Calculated properties

With r2SCAN+U shifted to the HSE06 gap, we obtain for LuCrO2 [P2/c] a RI (long-wavelength limit) of 2.97, a clamped-ion dielectric permittivity ε(∞) of 8.83, a real part of the complex refractive index at 589 nm of 1.93, a Δn(λ → ∞) of 1.335, a birefringence at 589 nm of 0.389 and a photon energy at which the direct absorption coefficient reaches 1 μm⁻¹ of 1.15 eV. With r2SCAN+U shifted to the HSE06 gap, we obtain for SrCr2SnO6 [R3] a RI (long-wavelength limit) of 2.10, a clamped-ion dielectric permittivity ε(∞) of 4.42, a real part of the complex refractive index at 589 nm of 2.16, a Δn(λ → ∞) of 0.038, a birefringence at 589 nm of 0.039 and an Abbe number V_d of 26. Calculations on K3NaRu2O8 [C2/c] with r2SCAN shifted to the HSE06 gap yield a RI (long-wavelength limit) of 1.91, a clamped-ion dielectric permittivity ε(∞) of 3.65, a real part of the complex refractive index at 589 nm of 2.00, a Δn(λ → ∞) of 0.043, a birefringence at 589 nm of 0.043 and a photon energy at which the direct absorption coefficient reaches 1 μm⁻¹ of 2.68 eV. Calculations on Nb4Ni5Sn5 [I-4] with r2SCAN shifted to the HSE06 gap yield a RI (long-wavelength limit) of 4.97, a clamped-ion dielectric permittivity ε(∞) of 24.7, a real part of the complex refractive index at 589 nm of 4.67, a Δn(λ → ∞) of 0.021, a birefringence at 589 nm of 0.904 and a photon energy at which the direct absorption coefficient reaches 1 μm⁻¹ of 0.93 eV. Calculations on Hf2ZrS6 [C2/m] with r2SCAN+rVV10 shifted to the HSE06 gap yield a RI (long-wavelength limit) of 2.76, a clamped-ion dielectric permittivity ε(∞) of 7.62, a real part of the complex refractive index at 589 nm of 3.14, a Δn(λ → ∞) of 0.409, a birefringence at 589 nm of 0.604 and a photon energy at which the direct absorption coefficient reaches 1 μm⁻¹ of 2.64 eV. Calculations on LaPuN3 [P-1] with r2SCAN shifted to the HSE06 gap yield a RI (long-wavelength limit) of 3.06, a clamped-ion dielectric permittivity ε(∞) of 9.35, a real part of the complex refractive index at 589 nm of 3.70, a Δn(λ → ∞) of 0.456, a birefringence at 589 nm of 1.154 and a photon energy at which the direct absorption coefficient reaches 1 μm⁻¹ of 1.73 eV. With r2SCAN+rVV10 shifted to the HSE06 gap, we obtain for NaLi2TaSe4 [P-42m] a RI (long-wavelength limit) of 1.95, a clamped-ion dielectric permittivity ε(∞) of 3.78, a real part of the complex refractive index at 589 nm of 2.05, a Δn(λ → ∞) of 0.036, a birefringence at 589 nm of 0.047 and an Abbe number V_d of 12. Calculations on CaSbF5 [P2_1/c] with r2SCAN shifted to the HSE06 gap yield a RI (long-wavelength limit) of 1.61, a clamped-ion dielectric permittivity ε(∞) of 2.61, a real part of the complex refractive index at 589 nm of 1.63, a Δn(λ → ∞) of 0.067, a birefringence at 589 nm of 0.072 and an Abbe number V_d of 45. Calculations on C5H8N2 [P21/c] with r2SCAN+rVV10 shifted to the HSE06 gap yield a RI (long-wavelength limit) of 1.66, a clamped-ion dielectric permittivity ε(∞) of 2.75, a real part of the complex refractive index at 589 nm of 1.68, a Δn(λ → ∞) of 0.191, a birefringence at 589 nm of 0.207 and an Abbe number V_d of 38. Calculations on NiPt3O8 [R-3m] with r2SCAN+rVV10 shifted to the HSE06 gap yield a RI (long-wavelength limit) of 2.83, a clamped-ion dielectric permittivity ε(∞) of 7.98, a real part of the complex refractive index at 589 nm of 3.41, a Δn(λ → ∞) of 0.787, a birefringence at 589 nm of 1.415 and a photon energy at which the direct absorption coefficient reaches 1 μm⁻¹ of 1.98 eV. Calculations on V(SO4)F3 [Pbcn] with r2SCAN+rVV10 shifted to the HSE06 gap yield a RI (long-wavelength limit) of 1.98, a clamped-ion dielectric permittivity ε(∞) of 3.91, a real part of the complex refractive index at 589 nm of 2.34, a Δn(λ → ∞) of 0.374, a birefringence at 589 nm of 0.961 and a photon energy at which the direct absorption coefficient reaches 1 μm⁻¹ of 2.05 eV. With r2SCAN+rVV10 shifted to the HSE06 gap, we obtain for SnPTe3 [Pc] a RI (long-wavelength limit) of 3.87, a clamped-ion dielectric permittivity ε(∞) of 15.0, a real part of the complex refractive index at 589 nm of 4.77, a Δn(λ → ∞) of 0.188, a birefringence at 589 nm of 0.348 and a photon energy at which the direct absorption coefficient reaches 1 μm⁻¹ of 1.23 eV.